h-BN-like Al$_{0.67}$Sc$_{0.33}$N with 16.7% La substitution on the cation sublattice, layers constrained to be planar, on a wurtzite-phase (0001) template at -1% epitaxial strain, single quasirandom Al$_{24}$Sc$_{16}$La$_{8}$N$_{48}$ supercell | r²SCAN+rVV10 | N effective coordination number: 3.1 | average bond length of N: 1.941 Å
organosilicate glass (SiCOH) with one methyl group to each Si (modelled as Si22C22O33H66), reaction Si-O + HF → Si-F + H-O of one molecule with one Si-O bond, at one 1.63 Å bond picked for a low transition state, with the attacked Si bonded to 3 O and 1 C, and the leaving O to 2 Si at an angle of 132° to the bond, with the molecule beside it, before it reacts | r²SCAN+rVV10 (remark: the glass is a bond-switching model) | atoms-in-molecules (AIM) charge on the Si undergoing attack: 3.15 e | atoms-in-molecules (AIM) net charge of the leaving oxygen: -1.63 e | net atomic charge of the molecule's F from Bader analysis: -0.80 e | net atomic charge of the transferred H from Bader analysis: 0.76 e
amorphous In-Ga-Zn-O (In:Ga:Zn = 3:1:1), In atom (bonded to 6 O; 3.70 Å from the defect) at interstitial H (charge -1; as H on metal; nearest metals In at 1.9 Å, In at 2.1 Å, In at 2.9 Å, In at 3.2 Å and In at 3.7 Å) | HSE06 on r²SCAN geometries (remark: such values missed their lab check, which had only other elements; a learned potential made the glass; usually not the lowest form at this charge; includes a lasting rearrangement of the glass; the sign means little, as η is near 1) | C_Q(¹¹⁵In): -143 MHz
gaseous Mg(NMe2)(OH), name: (dimethylamido)(hydroxo)magnesium | ωB97M-V//ωB97X-D3(BJ) | Mg 3s weight in the excess-electron MO of the relaxed anion: 54 % | fraction of the excess-electron orbital not spanned by the occupied free-atom shells at the anion equilibrium geometry: 34 % | excess-electron orbital RMS radius (optimised anion): 2.7 Å
dissociative attachment process e + SOF$_{2}$ → O⁻ + SF$_{2}$ in the gas phase | r²SCAN-D4//ωB97X-D3(BJ) (remark: not checked against measurements) | minimum energy thermochemically required for the reaction at 0 K: 4.28 eV
monoclinic Ga$_{2}$O$_{3}$, As on the O site, 3-coordinate O site, mean O–Ga bond length 1.91 Å, spin-only moments 1 μB (charge +2) and 0 μB (charge +1), charge +1 in a higher-lying local minimum | HISS (remark: one charge is never the lowest (negative U); such barriers missed their lab check, and real ones can be far lower) | classical thermal barrier for electron capture from the 1D configuration-coordinate model, starting charge state +2: 0.43 eV | electron capture barrier from Marcus theory (initial charge state +2): 0.40 eV
CH$_{3}$NC(CH$_{3}$)NC on Al/Rh-terminated RhAl(110) | optB88-vdW//rev-vdW-DF2 (remark: the same calculation in rev-vdW-DF2 missed its lab check) | reaction energy to form it from the gases CH$_{4}$, NH$_{3}$ and H$_{2}$: 4.50 eV
amorphous HfO2 with 6.7 OH per nm², reaction O-[C3H7Cl2Si]* + Hf(NMe2)4 → O-Hf(NMe2)3* + [C3H7Cl2Si]NMe2* (Hf(NMe2)4 = tetrakis(dimethylamido)hafnium) at a full inhibitor layer of trichloro(propyl)silane (bound by Si(nPr)Cl3 + H* → SiC3H7Cl2* + HCl; 2.5 per nm²), less one molecule per cell,, 1.19 nm² cell, gas at 10 Pa | transition-state theory on r²SCAN+rVV10 (remark: not checked against measurements; a higher saddle may lie on the way; an unconfirmed saddle; one patch of a glass that a learned potential made; with estimated vibrations) | log10 of the prefactor of the reaction from the adsorbed state in s⁻¹ at 250 °C: 10.6 | base-10 logarithm of the unimolecular rate constant from the adsorbed state in s⁻¹ at 250 °C: 4.1
α-cristobalite SiO$_{2}$(101) with 4.9 single Si-OH groups per nm², reaction O-Zr(NMe2)3* + H2O → O-Zr(NMe2)2(OH)* + HNMe2 (co-reactant's ligand exchange; following O-H* + Zr(NMe2)4 → O-Zr(NMe2)3* + HNMe2; the grafted Zr is bonded to one O and one OH of the surface), in-plane supercell area 1.63 nm² | ωB97M-V//r²SCAN+rVV10 (remark: r2SCAN+rVV10 missed its lab check on barriers; a barrierless path may exist; a lower path may exist; other bonds change too; the starting surface has a lower form) | ΔE‡ (from the start of the path): 0.20 eV | TS energy vs. separated reactants: -0.77 eV | reverse barrier from the adsorbed products: 0.65 eV
GaAs (space group F-43m), Tl on Ga's site at the antiphase boundary on (110), after sliding sideways from the ideal structure, charge 0 | PBEsol on rescaled r²SCAN geometries (VASP) (remark: not checked against measurements; the reference site may not be converged) | segregation energy at the site closest to the fault plane (negative = bound): -0.166 eV
aqueous-phase H$_{2}$O$_{2}$/HCl oxidation of the Si–Si bond in a SiH$_{2}$(SiH$_{3}$)-SiH$_{3}$ cluster representing silicon, microsolvated by 3 additional waters, 1 M etchant with its components preassociated, oxidation in a single step | ωB97M-V/SMD//B3LYP-D4 (remark: this method missed its lab check) | Δ‡G at 25 °C (greatest increase from the reactants or any preceding local minimum): 143.0 kJ mol⁻¹ | log10 of the per-bond transition state theory rate in s⁻¹ at 25 °C with 1 M preformed etchant complex: -12.3
Ag$_{4}$Sc (space group I4/m, tetragonal), at the r2SCAN equilibrium geometry | HSE06 hybrid DFT | resistivity–mean free path product for transport along a, constant-λ approximation: 16.3 ×10⁻¹⁶ Ω m² | (ρ₀λ)_c, constant mean free path: 15.1 ×10⁻¹⁶ Ω m² | ρ$_{0λ}$ from the directionally averaged conductivity in the constant-mean-free-path approximation: 15.9 ×10⁻¹⁶ Ω m²
Cl transfer from adsorbed SiClF to the Ni/Si-terminated NiSi(010) surface (unit cell with b < a < c) to give SiF* and Cl* | rev-vdW-DF2 (remark: not checked against measurements) | ΔE$_{r}$ (each adsorbed species calculated separately): -0.30 eV
an isolated pair of neutral Ne and Al atoms, lowest electronic state found, head-on collision, by centre-of-mass energy | scalar-relativistic CCSD(T) (remark: not checked against measurements) | r$_{min}$(E = 1000 eV): 0.3344 Å | r$_{min}$(E = 3000 eV): 0.2022 Å
amorphous In-Ga-Zn oxide (In:Ga:Zn = 4:2:3), O atom (of a hydroxyl; neighbours Zn at 1.94 Å (which has 4 O), In at 2.15 Å (5 O); H at 0.971 Å; 0.97 Å from the defect) at an O vacancy holding two H (charge +2; as one H on metal and a hydroxyl; the missing O was bonded to 1 In, 1 Ga and 2 Zn; nearest metals Ga at 1.8 Å, Zn at 2.1 Å, In at 2.5 Å, Zn at 2.9 Å and Zn at 3.5 Å) | LAK ΔSCF on r²SCAN geometries (remark: a learned potential made the glass; without the cell's charged background, about 0.2 eV higher per unit of positive charge) | XPS chemical shift ΔE$_{b}$ of the O 1s level relative to its mean in the defect-free film: 2.24 eV
the gas-phase dissociative electron attachment e⁻ + CH2I → CHI + H⁻ | ωB97M-V//ωB97X-D3(BJ) (remark: not checked against measurements; a ground state's spin is unsure) | minimum energy thermochemically required for the reaction at 0 K: 3.65 eV
CNH adsorbed on Si-terminated MnP-type RhSi(011) (axes b < a < c) | rev-vdW-DF2 (remark: this method missed its lab check) | reaction energy to form it from the gases CH$_{4}$, NH$_{3}$ and H$_{2}$: 2.20 eV
single Rh adatom at a B-type step on Rh(111) with 50% Ni in the edge row, at every other site | transition-state theory on RPBE with PBEsol's prefactor (remark: the same calculation in r2SCAN+rVV10 missed its lab check on barriers; the program warned about an electronic state; functionals disagree on its spin; the slab's magnetism may be an artefact; the added element's arrangement is assumed) | single-path rate of adatom descent at the step via the hopping mechanism at 25 °C: 500 s⁻¹ | single-path rate of adatom descent at the step via the hopping mechanism at 100 °C: 42000 s⁻¹ | single-path rate of adatom descent at the step via the hopping mechanism at 250 °C: 6.5e+06 s⁻¹ | single-path rate of adatom descent at the step via the hopping mechanism at 400 °C: 1.1e+08 s⁻¹
thermal ALD process for NbSi$_{2}$ with NbCl$_{5}$ as the first precursor and SiH$_{2}$Cl$_{2}$ as the second reactant on Si-terminated NbSi$_{2}$(10$\bar{1}$2), doses: 10 Pa for 2 s then 100 Pa for 10 s, with 5 s purges | a mean-field microkinetic model on r²SCAN+rVV10//rev-vdW-DF2 (worse than guessing on published processes) (remark: this model missed its lab check; some by-products' volatility is assumed; saturation is unsure, as dense layers rebuild the surface; etching, with solid Nb3Cl8 favoured; that may be false, as this functional puts deposition too far uphill; the amount may depend on the film's assumed reach) | net Nb atom uptake per ALD cycle at 200 °C: -0.20 atoms/nm² | net Si atom uptake per ALD cycle at 200 °C: -0.41 atoms/nm²
added Bi atom in a-SiO$_{2}$, E$_{F}$ at midgap | HSE06 on r²SCAN geometries (remark: not checked against measurements; a learned potential made the glass) | thermodynamically stable charge state: 1 e
Ag (space group Fm-3m), Fe on Ag's site at the coherent twin boundary on (111) | r2SCAN meta-GGA (remark: this method missed its lab check; an electronic state is unsure) | Δγ per 1% of sites (dilute random solution estimate): 0.7 mJ/m²
amorphous In-Ga-Zn-O (In:Ga:Zn = 2:1:2), O atom (bonded to 2 In, 1 Ga and 1 Zn; to 1 In, 1 Ga and 1 Zn without the defect; 2.69 Å from the defect) at an O vacancy holding two H (charge 0; as two H on metals; the missing O was bonded to 1 In, 1 Ga and 2 Zn; nearest metals Zn at 2.0 Å, Zn at 2.0 Å, Ga at 2.5 Å, In at 2.8 Å and Zn at 3.1 Å) | r2SCAN meta-GGA (remark: not checked against measurements; a learned potential made the glass; includes a lasting rearrangement of the glass; with the core hole its sign may differ) | O 1s binding energy shift in the initial-state approximation, relative to the O mean in the pristine film: -0.32 eV | change in the atom's initial-state O 1s binding energy on introducing the defect: -0.23 eV
F interstitial in amorphous Ga-Zn-O (Ga:Zn = 5:1), fluoride site in the -1 state, F bound to 3 Ga (1.95, 2.08, 2.28 Å), E$_{F}$ at the CB edge, vs. ½F$_{2}$ | HSE06 (relaxed in HSE06) (remark: a learned potential made the glass; not checked against measurements; one site in one model) | charged-state formation energy (q = -1): -3.61 eV
gaseous MoCp2(OH)2⁺, doublet, cation of: bis(cyclopentadienyl)dihydroxomolybdenum | ωB97X-D3(BJ) | minimum Mo–C distance between central atom and ligand: 2.313 Å | longest center-to-ligand Mo–C distance: 2.384 Å | Mo–O distance (center to ligand): 1.953 Å | cyclopentadienyl–molybdenum–cyclopentadienyl angle: 134 deg | minimum Cp–Mo–O angle: 104 deg | maximum Cp–Mo–O angle: 109 deg
one Au atom on free-standing pristine monolayer 1H-WS2, at the transition state for passing through | r²SCAN+rVV10 | sheet distortion energy (E$_{dist}$): 8.65 eV
Nb-substituted InGaZnO$_{4}$ (R3m, 11.1% of the Ga sublattice, 1.4×10²¹ cm⁻³), crystal with separate Ga and Zn layers, neutral dopants in a periodic supercell, undoped r2SCAN lattice parameters, C$_{s}$ site symmetry, without SOC | TASK on r²SCAN geometries (remark: not checked against measurements; another form is close in energy, and other methods may prefer it) | mean energy of the third-lowest majority-spin Nb d level in the conduction band (above the valence band edge): 4.45 eV | bottom of the third-lowest majority-spin Nb d level in the conduction band (above the valence band edge): 4.00 eV | top of the third-lowest majority-spin Nb d level in the conduction band (above the valence band edge): 4.86 eV | filling of the third-lowest majority-spin Nb d level in the conduction band: 0.0 % | share on Nb of the third-lowest majority-spin Nb d level in the conduction band: 60 %
vacancy-compensated Cd-doped HfO$_{2}$ (monoclinic, P21/c) with 6.25% Cd on cation sites and 3.12% vacancies on O sites, relaxed lattice parameters and positions (zero stress), one Hf$_{30}$Cd$_{2}$O$_{62}$ SQS, no configurational averaging | r2SCAN meta-GGA (remark: not checked against measurements) | smallest of the three pseudocubic lattice parameters: 5.135 Å | intermediate pseudocubic lattice constant: 5.167 Å | pseudocubic long-axis length: 5.317 Å
amorphous In-Ga-Zn-O (In:Ga:Zn = 1:1:2), O atom (neighbours Zn at 1.88 Å (which has 4 O), In at 2.13 Å (5 O), In at 2.26 Å (6 O), In at 2.48 Å (6 O)), defect-free, melt-quenched sample 2 | HSE06 ΔSCF on r²SCAN geometries (remark: not checked against measurements; a learned potential made the glass) | XPS chemical shift ΔE$_{b}$ of the O 1s level relative to its mean in the defect-free film: -0.46 eV
zinc blende GaN doped with 4.17% B on the cation sites, relaxed lattice parameters and positions (zero stress), one Ga$_{46}$B$_{2}$N$_{48}$ SQS, no configurational averaging | r2SCAN meta-GGA (remark: not checked against measurements) | cell length a: 4.462 Å
interstitial H in a TiN(001)/a-ZrO$_{2}$/TiN(001) stack, interface #1, 1.8 Å from the electrode's outermost atomic layer, 8.6×10¹³/cm² | r2SCAN meta-GGA (remark: one site in one model; not checked against measurements) | formation energy at the Fermi energy of the electrode, using the H$_{2}$ molecule as the chemical potential reference: -0.91 eV
4H-SiC, W on the Si site, at the k site of Si, total magnetic moment 1 μ_B for q = +1 and 2 μ_B for q = 0 | HISS (remark: such values missed their lab check) | photoluminescence linewidth at 0 K for recombination of a conduction-band electron with the defect in charge state +1: 0.38 eV | photoluminescence linewidth at 0 K for recombination of a valence-band hole with the defect in charge state 0: 0.39 eV
wurtzite AlN with Ca on 8.33% of the cation sites and Zr on 8.33% of the cation sites, (0001) film at -2% biaxial strain, one quasi-random Al40Ca4Zr4N48 cell, single domain | r²SCAN+rVV10 | clamped-ion e33: -0.59 C/m2 | internal-strain contribution to the piezoelectric constant e33: 1.86 C/m2 | C33 (clamped-ion): 449 GPa